Within HSEsol, MAX-phase V2GaC (under biaxial strain of -2.4% in the (10-10) plane) is found to have a computed bandgap energy of 0.00 eV. Within HSE12+SOC, Zr3Ta5N6 [#12] is found to have a computed bandgap energy of 0.00 eV. Within HSE06, MgZnS2 [Pmc21] (-3.6% uniaxial strain along [010]) is found to have a computed bandgap energy of 3.72 eV. COSe [#160] (2 GPa) was studied in HSE06+D3, where its computed bandgap energy equals 4.77 eV. Be3HgZn3S7 [#160] was studied in HSE06, where its computed bandgap energy equals 2.47 eV. Within HSE06, Pb8S3Se4Te [#123] is found to have a computed bandgap energy of 0.50 eV. mercuric molybdate (HgMoO4) [#15] (at the lattice parameters of MnMoO4) was studied in HSE06, where its computed bandgap energy equals 2.74 eV. Within HSE12s, Pd3Se4 [Fd-3m] is found to have a computed bandgap energy of 0.00 eV. Within HSE06, TaSn2PtS8 [#156] (at the lattice parameters of TaSn2PtSe8) is found to have a computed bandgap energy of 0.00 eV. Ge2Bi2S5 [#164] ((0001) biaxial strain, ε∥ = +2.4%, ε⊥ = 0) was studied in HSE06, where its computed bandgap energy equals 0.91 eV. K6O2ClBr [Cmmm] was studied in DD-PBE0, where its computed bandgap energy equals 3.74 eV. HfZrCSi [#160] was studied in PBEsol, where its computed bandgap energy equals 0.00 eV. Within PBEsol+SOC, InAl3Sb2As2 [R3m] is found to have a computed bandgap energy of 0.00 eV. Rh3CuZn4 [#63] was studied in PBEsol+DMFT, where its computed bandgap energy equals 0.00 eV. Within HSE06, CuInSi2O6 [R3] is found to have a computed bandgap energy of 2.12 eV. Ag2In2GaSn3 [#21] (under biaxial strain of +1% in the (100) plane) was studied in PBEsol+D3(BJ), where its computed bandgap energy equals 0.00 eV.